compound & symmetry & system & functional & remark & result \\
\hline
Σ43 (335)[1-10] symmetric tilt grain boundary in fluorite NiSi2 & - & - & LAK + Landauer transport & the same calculation in r2SCAN missed its lab check on pure metals' clean boundaries & AR 4.25 fΩ m²; mean electron reflection probability 69.7 %; ballistic Landauer conductance per unit area 0.1640 ×10¹⁵ S/m² \\
a 5-layer stack of MoS2 in AbA BaB CbC BcB CbC stacking & - & sites lettered from the bottom, anions in capitals & HSE06-D3(BJ) on r2SCAN+rVV10 geometries & not checked against measurements & change in electrostatic potential from the bottom vacuum to the top vacuum 52.2 mV; P_2D (out of plane, positive upward) 0.462 pC/m \\
Ru(30-34) surface & P6$_3$/mmc & vicinal, unreconstructed, terrace plane: (10-11), terrace termination: short d$_{12}$, edge termination: 2nd lowest PBEsol energy, min. CN: 7 (Ru) & LDA on rescaled PBEsol geometries & not checked against measurements & surface energy per unit area 3.68 J m⁻² \\
amorphous Ga-Zn oxide (Ga:Zn = 1:2) & - & O atom (bonded to 1 Ga and 3 Zn; 3.92 Å from the defect) at an O vacancy holding two H (charge +2; as one H on metal and a hydroxyl; the missing O was bonded to 1 Ga and 3 Zn; nearest metals Ga at 1.9 Å, Zn at 1.9 Å, Zn at 2.1 Å, Zn at 2.8 Å and Zn at 3.3 Å) & LAK on r2SCAN geometries & such values missed their lab check; a learned potential made the glass & C_Q(¹⁷O) 2.73 MHz \\
gas-phase reaction Hf(N(CH3)2)3Cp + Si(NH2)4 → Hf(NHSi(NH2)3)(N(CH3)2)2Cp + HN(CH3)2 & - & second reactant: a molecular model of an amino group; surface modeled: silicon nitride & r2SCAN-D4//ωB97X-D3(BJ) & not checked against measurements; another of the model's groups binds in the highest saddle, which may lie too low & activation enthalpy ΔH‡ at 298 K for the singlet pathway from isolated reactants 0.4 kJ mol⁻¹ \\
Si0.5Ge0.5(100)-(2×1), with one H on each dimer atom & - & butanethiol adsorbed, 1.22 nm² cell & optB88-vdW//r2SCAN+rVV10 & not checked against measurements; one random arrangement of the alloy & adsorption energy for molecular (undissociated) adsorption, negative if favourable -0.51 eV \\
bare monoclinic ZrO2(-111) & - & O atom (bonded to Mo) of intact adsorbed MoO2Cl2, coverage 0.75 per nm² & PBEsol ΔSCF on r2SCAN+rVV10 geometries & its lab check passed, but had no case like this; at best metastable, as a reacted form is lower & O 1s core-level binding energy (CLBE, from the surface's pre-adsorption vacuum level, aligned to one measured peak) 535.97 eV; O 1s relative binding energy (substrate line set to zero) 0.63 eV \\
a-SiO$_2$ (4.1 OH/nm²) & - & reaction O-H* + MoCl5 → O-MoCl4* + HCl at a full inhibitor layer of (tert-butyl)(dimethylamino)dimethylsilane (bound by SiMe2(tBu)(NMe2) + H* → SiC6H15* + C2H7N; 2.1 per nm²), less one molecule per cell,, surface cell area 1.45 nm², p = 10 Pa & transition-state theory on HSE06-D3(BJ)//r2SCAN+rVV10 & not checked against measurements; one patch of a glass that a learned potential made; the slab has a lower form; with estimated vibrations & Arrhenius activation energy at 400 °C, relative to the adsorbed state 0.94 eV; common logarithm of the forward reaction rate coefficient (per second, from the adsorbed state) at 400 °C 6.2; log10 of the rate constant of the reverse reaction in s⁻¹ at 400 °C 6.8; Arrhenius activation energy for product desorption into the gas phase at 400 °C 0.35 eV; common logarithm of k$_{des}$ in s⁻¹ for the volatile product at 400 °C 11.7; log10 of the fraction of impinging molecules that react at 400 °C -5.1 \\
low-density non-crystalline InGaZnO$_4$ (mass density 4.75 g/cm³) & - & O atom (bonded to 3 In; 3.18 Å from the defect) at an O vacancy (charge 0; the missing O was bonded to 2 In, 1 Ga and 1 Zn; nearest metals Zn at 1.8 Å, Ga at 1.9 Å, In at 2.6 Å, In at 2.6 Å and Ga at 3.3 Å) & HSE06 on r2SCAN geometries & such values missed their lab check; a learned potential made the glass & C_Q(¹⁷O) 5.35 MHz \\
B19 MoRh & - & no grain boundaries, completely diffuse surface scattering, orientation average & PBEsol + a Boltzmann size-effect model & not checked against measurements; its bulk resistivity comes from a calculation that missed its lab check; the lattice has imaginary phonons at 295 K in one or more functionals & resistivity at 295 K for a film thickness of 5 nm 17.4 μΩ cm; resistivity at 295 K for a film thickness of 10 nm 14.0 μΩ cm; resistivity at 295 K for a film thickness of 20 nm 12.3 μΩ cm; resistivity at 295 K for a film thickness of 50 nm 11.3 μΩ cm \\
formation of a rearranged CF$_3$CH⁺ ion via e⁻ + CF$_3$CH$_2$ → CF$_3$CH⁺ + H + 2e⁻ in the gas phase & - & parent molecule: 2,2,2-trifluoroethyl radical & PBE0-D3(BJ)//ωB97X-D3(BJ) & not checked against measurements & thermodynamic energy threshold E$_{thr}$ at 0 K 12.25 eV \\
acid-hydrolytic rupture of the Si–N linkage of Si(NH$_2$)$_2$F-NH$_2$ (a molecular model of silicon nitride) by H$_3$O⁺ in aqueous media & - & extra explicit waters: 3, etchant: 1 M, mechanism: associative & ωB97M-V/SMD//B3LYP-D4 & this method missed its lab check; the vibrations don't confirm a saddle & Gibbs free energy of TS4 (Si–O bond formation) relative to the separated reactants at 25 °C -41.7 kJ mol⁻¹ \\
NH$_3$ adlayer on the Pt(111) surface & - & 1.29 nm² surface supercell & harmonic free energies on optB88-vdW//rev-vdW-DF2 & rough, and ignores reactions & equilibrium areal density of the adsorbate at 200 °C and a NH$_3$ pressure of 10 Pa 0.8 per nm²; equilibrium areal density of the adsorbate at 300 °C and a NH$_3$ pressure of 10 Pa 0.0 per nm²; equilibrium areal density of the adsorbate at 400 °C and a NH$_3$ pressure of 10 Pa 0.0 per nm² \\
unsupported r-HfO$_2$(111) film (R3, 5 cation layers) & - & indices referred to a 5.1 × 5.1 × 5.1 Å cell, 1 F⁻ adsorbed on the positive surface and as many F substituting for O on the negative surface per 44 Å² cell & r2SCAN+rVV10 & not checked against measurements; it may have no barrier to the lower form; only metastable; the k-mesh can miss a band edge & depth of the bulk conduction band minimum below the vacuum level of the positive polar face 3.35 eV; depth of the bulk conduction band minimum below the vacuum level of the negative polar face 2.80 eV \\
monoclinic Ga$_2$O$_3$ & - & C interstitial defect, N↑ − N↓ equivalent to 0 μB at q = 0 and 1 μB at q = -1, higher-lying local minimum at q = 0 & HSE & a lower electronic state was found; such values missed their lab check & lattice relaxation energy in charge state 0, starting from the relaxed structure of charge state -1 1.74 eV \\
(Sc, Cl) co-doped anatase TiO$_2$ (1 Sc_Ti + 1 Cl_O in 8 f.u.) & - & stress-free P1 structure, lowest-energy arrangement identified & DD-PBE0 on r2SCAN+rVV10 geometries & not checked against measurements; functionals give different space groups & calculated band gap 3.65 eV \\
wurtzite-type AlN with lutetium substituted on 33.3% of the cation sites & - & (0001) epitaxial film, -1% biaxial strain, alloy modeled by one Al$_{32}$Lu$_{16}$N$_{48}$ SQS, polarization reversal of 48 formula units along the lowest path found without constraints & HSE06 on r2SCAN+rVV10 geometries & not checked against measurements & ferroelectric switching energy barrier 43.0 meV per formula unit \\
gas-phase reaction V(CF3)Cl3 → VCl3 + CF3 & - & - & PBE0-D3(BJ) & - & ΔH$_{diss}$(298 K) of the bond 138.9 kJ mol⁻¹; entropy of reaction at 298 K and 1 bar 173 J/(mol K) \\
Li$_4$RhH$_5$ & I4/mmm & r2SCAN-optimized geometry & r2SCAN + SOC + Boltzmann transport with a constant mean free path & the same calculation in r2SCAN missed its lab check & ordinary low-field Hall coefficient R$_H$ for B ∥ a at 295 K (negative for electrons) -0.038 ×10⁻¹⁰ m³/C; normal Hall coefficient at 295 K in a weak magnetic field parallel to c (negative for n-type conduction) -6.30 ×10⁻¹⁰ m³/C; 295 K ordinary Hall coeff. (low field, avg. over directions, − for electrons, + for holes) -2.12 ×10⁻¹⁰ m³/C \\
gas-phase dissociation MoCl3(NEtMe)⁻ → MoCl3⁻ + NEtMe & - & - & ωB97M-V//ωB97X-D3(BJ) & not checked against measurements & D(0 K) 2.51 eV \\
Si–N bond cleavage by HF together with H$_3$O⁺ in the silicon nitride cluster model Si(NHSiH$_3$)$_2$F-NHSiH$_3$ in aqueous solution & - & associative mechanism, not the lowest pathway located, 3 additional explicit waters, preformed etchant complex at 1 mol/L & PBE0-D3(BJ)/SMD//B3LYP-D4 & this method missed its lab check; ωB97M-V's Si-N barriers are far below those from measured etch rates & ΔG‡(25 °C, largest rise from reactants or any earlier minimum) 43.1 kJ mol⁻¹ \\
bare copper(111) & - & reaction HfCp(NMe2)3 → C11H22HfN3* + H* (by C-H scission; HfCp(NMe2)3 = (cyclopentadienyl)tris(dimethylamido)hafnium) at a full inhibitor layer of CF3COOH (bound by CF3COOH → C2O2F3* + ½ H2; 6.1 per nm²), 1.48 nm² surface unit cell & rev-vdW-DF2//r2SCAN+rVV10 & not checked against measurements; a surface atom is drawn up, over an unknown barrier; the inhibitors move aside, over an unknown barrier & final-state energy with products adsorbed, relative to reactants at infinite separation 1.28 eV \\
MoCp(CO)2(NO)/purge/N$_2$H$_4$/purge sequence for thermal ALD of Mo on Mo(110) & - & doses: 10 Pa for 2 s then 100 Pa for 10 s, with 5 s purges & a mean-field microkinetic model on r2SCAN+rVV10//rev-vdW-DF2 (worse than guessing on published processes) & this model missed its lab check; the model has no sink for the precursor's carbon, so any that stays limits growth; saturation is unsure, as dense layers rebuild the surface; no growth of Mo, with solid C favoured; that may be false, as this functional puts deposition too far uphill & net Mo loading per cycle at T = 200 °C 0.00 atoms/nm²; net Mo loading per cycle at T = 300 °C 0.00 atoms/nm²; net Mo loading per cycle at T = 400 °C 0.00 atoms/nm² \\
HfAl & Cmcm & no deviation from stoichiometry & RPBE + transition-state theory with r2SCAN vibrations & the same calculation in r2SCAN missed its lab check on diffusion in compounds; a lower path may exist & -d ln D/d(1/k$_{BT}$) at 300 °C, D being the net-transport (not tracer) diffusivity of Hf along a 4.24 eV; log₁₀(D$_a$ / cm² s⁻¹) for net Hf transport at 100 °C (non-tracer) -57.2; log₁₀(D$_a$ / cm² s⁻¹) for net Hf transport at 300 °C (non-tracer) -37.2; log₁₀(D$_a$ / cm² s⁻¹) for net Hf transport at 400 °C (non-tracer) -31.6 \\
diamond cubic Si & - & substitutional Mn impurity, charge q = 0, 2S = 3 & PBEsol (partly with r2SCAN force constants) + T-matrix and Boltzmann transport & the same calculation in r2SCAN missed its lab check; leaves out scattering by the defect's spin or reorientation; rough, as its electronic state depends on the k-points; rough, as an atom is too loosely held to be harmonic & lattice thermal conductivity (LTC) with 1 × 10^17 defects/cm^3 at T = 300 K 124 W/m·K; lattice thermal conductivity at 300 K for a defect concentration of 1 × 10¹⁸ cm⁻³ 106 W/m·K; lattice thermal conductivity κ$_l$ (300 K, 1e19 defects/cm³) 70.4 W/m·K; κ$_{latt}$(300 K) at a defect concentration of 1×10²⁰ cm⁻³ 27.5 W/m·K \\
oxidative attack by aqueous peroxyacetic acid on the Ge–H bond of the Ge model cluster Ge(GeH$_3$)$_2$(OH)-H & - & +3 explicit H2O, 1 M etchant, 1-step oxidation & B3LYP-D4/C-PCM & this method missed its lab check; B3LYP-D4 and ωB97M-V disagree, so the saddle may be misplaced; ωB97M-V's barriers for Ge and SiGe are far above those from measured etch rates & free energy difference at 25 °C between the two points that fix the ωB97M-V barrier (upper minus lower) 73.8 kJ mol⁻¹ \\
germanium replacing one aluminum atom in the outermost layer of the (110) surface of RhAl terminated by aluminum and rhodium & - & - & r2SCAN+rVV10 on rescaled rev-vdW-DF2 geometries & the same calculation in rev-vdW-DF2 missed its lab check on pure metals & substitution energy E$_{sub}$ (Ge on the Al site, elemental solid reference states) 0.40 eV; impurity segregation energy, E(this site) − E(same site type 4.3 Å deep) -1.24 eV \\
amorphous Si$_3$N$_4$, surface groups: 4.3 NH$_2$/nm² + 4.3 NH/nm² & - & reaction N-H* + Si3H8 → N-SiH(SiH3)2* + H2, surface cell area 1.16 nm², p = 10 Pa & transition-state theory on rev-vdW-DF2//r2SCAN+rVV10 & this method missed its lab check on sticking probabilities; a higher saddle may lie on the way; a lower path may exist; its edge-sharing tetrahedra may be unusually reactive; one patch of a glass that a learned potential made; the slab has a lower form; with estimated vibrations & common logarithm of the forward reaction rate coefficient (per second, from the adsorbed state) at 250 °C -1.0 \\
a-Al$_2$O$_3$ (7.2 OH/nm²) & - & reaction [C6H4N3]* + Mo(CO)6 → [C6H4N3]Mo(CO)5* + CO at a full inhibitor layer of benzotriazole (bound by benzotriazole + OH* → C6H4N3* + H2O; 3.6 per nm²), less one molecule per cell,, surface cell area 1.11 nm², p = 10 Pa & transition-state theory on HSE06-D3(BJ)//r2SCAN+rVV10 & not checked against measurements; an unconfirmed saddle; one patch of a glass that a learned potential made; the slab has a lower form; with estimated vibrations & Arrhenius activation energy at 250 °C, relative to the adsorbed state 1.45 eV; common logarithm of the forward reaction rate coefficient (per second, from the adsorbed state) at 250 °C -1.6; log10 of the rate constant of the reverse reaction in s⁻¹ at 250 °C 4.0; log10 of the fraction of impinging molecules that react at 250 °C -12.2 \\
dissociative (e,2e) reaction of gas-phase CF$_3$CH$_2$OH leading to neutral OCH$_2$CF$_3$ and the H⁺ ion & - & parent molecule: 2,2,2-trifluoroethanol & ωB97M-V//ωB97X-D3(BJ) & - & thermodynamic energy threshold E$_{thr}$ at 0 K 17.92 eV \\
Ti adatom on freestanding h-BN monolayer with a B vacancy, biaxially stretched by 4% & - & - & rev-vdW-DF2 on r2SCAN+rVV10 geometries & not checked against measurements; leaving the opening costs more & energy barrier for passing through the monolayer from the landing site 0.65 eV \\
SiH(NMe2)3 adsorbed on bare bixbyite Y2O3(111) & - & coverage 0.52 per nm², reacted: split into SiC6H18N3 (on O and Y) and H (on Y), 1 Si-H bond opened & ωB97M-V//r2SCAN+rVV10 & not checked against measurements; other products may be lower & energy change on reactive adsorption of the gas-phase molecule (negative if exothermic) -2.80 eV \\